First-principles data

| Formula | Space group | System | Theory | Remark | Result |
|---|---|---|---|---|---|
| one Co atom on a free-standing pristine HfSe2 monolayer with the octahedral 1T structure | - | - | RPBE on r2SCAN+rVV10 geometries | not checked against measurements; assumes that the spin changes freely | barrier to pass through the sheet from where it lands 1.43 eV; barrier to pass through the sheet from its deepest site 1.64 eV |
| anatase TiO2 with 1 Ca for Ti and 2 Ta for Ti in 8 formula units | - | lowest arrangement found, stress-free, space group P1, the ideal anatase cell's axes a ≤ b | GGA-PBEsol | not checked against measurements; includes local shifts around the defects | mean polar displacement of Ti along a 0.011 Å; mean polar displacement of Ti along b 0.031 Å; mean polar displacement of Ti along c 0.079 Å |
| NH2⁻ + HfCl(NH2) fragmentation channel in DEA to gaseous HfCl(NH2)2 | - | - | B2GP-PLYP-D3(BJ)//ωB97X-D3(BJ) | not checked against measurements; the spin-orbit correction may lower a closed shell slightly too much | thermochemical threshold energy at 0 K 3.79 eV |
| Ir(111), with a quarter layer of O in fcc hollows (2×2) | - | C atom (in C9H15Pt; bonded to 3 H and Pt; 4.0 Å above the adsorbate-free surface's top heavy atom; one of 2 alike) of the adsorbed product of the step Pt(MeCp)Me3 → C9H15Pt* + H* (Pt(MeCp)Me3 dissociates at a C-H bond of the ring's methyl), coverage 0.98 per nm² | PBEsol ΔSCF on r2SCAN+rVV10 geometries | not checked against measurements; the product may have lower forms; a charge-transfer final state, so the main line may lie higher | core-level C 1s binding-energy shift (relative to C bonded to 3 H and Pt in gaseous Pt(MeCp)Me3, after adding the adsorbate-free surface's work function) 0.30 eV |
| thiophene adsorbed on amorphous Si3N4 with 4.3 NH2 and 4.3 NH per nm² | - | associative (non-dissociative) adsorption at 0.86 nm⁻² | r2SCAN+rVV10 | not checked against measurements; one small patch, and a learned potential made the glass; the surface is metastable, as it has a lower form | adsorption energy (negative if bound) -0.55 eV |
| α-cristobalite SiO2(101) with a single-silanol density of 4.9 nm⁻² | - | band of the Si-O stretch of OH bonded to Hf and Si (mixed with the motion of the slab's own bonds; one mode per cell) at the reacting site after the step O-HfCl3* + H2O → O-HfCl2(OH)* + HCl (earlier: HfCl4 binds at O-H and loses Cl as HCl), 1.6 nm² surface cell | rev-vdW-DF2 | the product may have lower forms | mean length of the stretching bonds 1.689 Å |
| a single Co adatom on two layers of pseudomorphic Co on Cu(100) | - | - | GGA-PBEsol | the added element's arrangement is assumed | distance to the nearest Co atom (at the easiest hop's saddle) 2.16 Å; height above the clean surface's outermost atom (at the easiest hop's saddle) 1.67 Å; Bader charge (at the easiest hop's saddle) 0.05 e; magnitude of its Hirshfeld spin moment (at the easiest hop's saddle) 2.13 μB |
| H/Ge(111) | - | reaction SiH2Cl2(g) + H* → SiH2Cl* + HCl(g) (exchange with a surface group; the two bonds swap partners) at a surface Ge atom, 1.25 nm² supercell | ωB97M-V//r2SCAN+rVV10 | not checked against measurements | adsorption energy before reaction (negative if bound) -0.28 eV; reaction energy (from the separated reactants to the separated products) 0.50 eV; reaction energy (from the separated reactants to the adsorbed products, before desorption) 0.28 eV; desorption energy of the gaseous product 0.21 eV |
| gaseous GaF2Br | - | name: bromodifluorogallium | ωB97M-V without VV10//ωB97X-D3(BJ) | not checked against measurements | mean static electronic polarizability 6.84 Å³ |
| Ni(EtCp) adsorbed on Ni-terminated δ-Ni2Si(100) (axes b < a < c) | - | - | rev-vdW-DF2 | this method missed its lab check | formation energy (against Ni(s), CH4(g) and H2(g)) 5.09 eV |
| Cu2O(100) with 5.6 bridging OH per nm² (a model of copper's native oxide) | - | reaction OH* + aniline → NHPh* + H2O, 1.43 nm² cell, gas at 10 Pa | transition-state theory on rev-vdW-DF2//r2SCAN+rVV10 | not checked against measurements | Arrhenius activation energy of desorption of the gaseous product (250 °C) 0.38 eV; log10 of the rate constant of desorption of the gaseous product in s⁻¹ (250 °C) 11.9 |
| Pd at the coincidence interface of Cu(111) with Ta-terminated WC-type TaN(0001) | - | one solute atom per 0.66 nm², matched at 4:3 surface cells, rotated by 30°, TaN strained by -0.6% and -0.6% | GGA-PBEsol | not checked against measurements; an idealized interface, with no sites tried inside the TaN | segregation energy from a substitutional site in bulk Cu (negative if bound) (most stable site) -0.22 eV |
| the reaction CH3CH2CH2CH* → CH3CH2CH2C* + H* on W(110) | - | - | optB88-vdW//rev-vdW-DF2 | the same calculation in rev-vdW-DF2 missed its lab check | activation barrier from the adsorbed reactant 0.23 eV |
| Ti2CN | I41/amd, tetragonal | bound H–vacancy pair, with the vacancy on the C site,, H with 6 NN Ti, one host atom moved: N_N → N_C | r²SCAN | - | shortest H-Ti distance 2.24 Å; distance of H from the nearest ideal N site (a vacated one) 0.01 Å |
| cyclo[C(CH2CH3)CH2CH2CHCH](ads) on Rh(111) | - | - | rev-vdW-DF2 | - | net Bader charge on the adsorbate -0.09 e; work function change on adsorption (one adsorbate per 1.01 nm²) -1.14 eV; highest harmonic wavenumber of the adsorbate 3016 cm-1 |
| aqueous conversion of [RuF(OH)3(H2O)2]⁻ (octahedral, doublet) to [RuF(OH)3]⁻ (square planar, quartet) | - | water in the balanced reaction taken as liquid | r2SCAN-D4/SMD//B3LYP-D4 with no outer waters | not checked against measurements | standard Gibbs energy change at 25 °C -41.9 kJ/mol |
| the gas-phase dissociation Si(OMe)3(OtBu)⁺ → Si(OMe)3 + OtBu⁺ (rearranged) | - | - | ωB97M-V//ωB97X-D3(BJ) | not checked against measurements | dissociation energy at 0 K 2.14 eV |
| interstitial Pd in amorphous TiN | - | seeded in the largest open-volume sites and relaxed, site-averaged | PBEsol on r2SCAN geometries | not checked against measurements; a learned potential made the glass; the glass settled further at some sites | solution energy (against bulk Pd) -0.16 eV |
| gas-phase reaction TiCl3(OSiH3) → TiCl2(OSiH3) + Cl | - | - | a collision-limit estimate on ωB97M(2)//PBE0-D3(BJ) | not checked against measurements | log10 of an upper bound on the high-pressure rate constant in s⁻¹ (200 °C) -24.7; log10 of an upper bound on the high-pressure rate constant in s⁻¹ (300 °C) -17.3; log10 of an upper bound on the high-pressure rate constant in s⁻¹ (400 °C) -12.1 |
| reaction TaCp(CO)4(g) + 4 SiH3Cl(g) → TaSi2(s) + 2 SiH2Cl2(g) + 5/2 C2H4(g) + 4 CO(g) + 3/2 H2(g) | - | - | r2SCAN+rVV10//rev-vdW-DF2 | this method missed its lab check, putting depositions too far uphill | electronic reaction energy 2.03 eV; reaction free energy with each gas at 1 bar (200 °C) -1.29 eV; reaction free energy with each gas at 1 bar (300 °C) -1.98 eV; reaction free energy with each gas at 1 bar (400 °C) -2.66 eV |
| oxygen interstitial defect in amorphous In-Ga-Zn oxide of metal composition In:Ga:Zn = 5:1:6 | - | at a site where it rests at charge 0 as a peroxide ion, with O bonded to Zn at 2.00 Å, In at 2.18 Å, and O bonded to Zn at 2.05 Å, In at 2.20 Å, In at 2.34 Å, Fermi level at the conduction band minimum, against ½O2 | HSE06 (relaxed in HSE06) | a learned potential made the glass; not checked against measurements, and a related check on crystals missed; one site in one model; includes a lasting rearrangement of the glass | formation energy (charge -1) 0.46 eV; formation energy (charge -2) -0.81 eV |
| OsSi | Pm-3m, cubic | native Si interstitial | r2SCAN + dilute-defect thermodynamics | not checked against measurements; a host atom left its site as it relaxed; may not be converged with the cell's size | effective formation energy at low temperature (stoichiometric crystal) 6.94 eV |
| Cl_O in amorphous Ga-Zn oxide (Ga:Zn = 1:5) | - | - | HSE06 (relaxed in HSE06) | a learned potential made the glass; not checked against measurements | standard deviation over sites of the reaction energy of filling the O vacancy (from ½Cl2, charge 0 when empty and +1 when filled, Fermi level at the conduction band minimum) 0.57 eV; standard deviation over sites of the reaction energy of filling the O vacancy (from ½Cl2, charge +2 when empty and +1 when filled, Fermi level at the conduction band minimum) 0.60 eV |
| the reaction SiClF3* → SiClF2* + F* on Si-terminated IrSi(011) (axes b < a < c) | - | - | harmonic transition-state theory on RPBE//rev-vdW-DF2 | - | log10 of the backward rate constant in s⁻¹ (300 °C, per site at unit coverages) -5.9; log10 of the reaction probability per collision from the gas (300 °C) -14.2 |